HSE06 ΔSCF predicts that an O atom (bonded to 3 Hf at 2.03 to 2.06 Å; 4.8 Å into the amorphous HfO2 from the SiO2/HfO2 interface nearest the channel's lower face) in a stack of film of HfO2 on nitrided-SiO2/Si(001) (remark: atoms' shifts narrowly missed their lab check; one small model of the interface; includes this model's interface dipole) has a core-level O 1s binding-energy shift (relative to the mean line inside the amorphous SiO2 on the channel's upper face) of -1.58 eV. r2SCAN+rVV10 predicts that Pca2₁ HfO2 with 12.5% Ti on the cation sites ((111)-oriented film, ε = +2% (biaxial), one Hf28Ti4O64 special quasirandom structure, monodomain, x1 along the long cell axis, x3 along P referenced to fluorite) has a clamped-ion piezoelectric constant e33 of 0.58 C/m², an internal-strain part of the piezoelectric constant e33 of -4.08 C/m² and a clamped-ion elastic constant C33 of 445 GPa.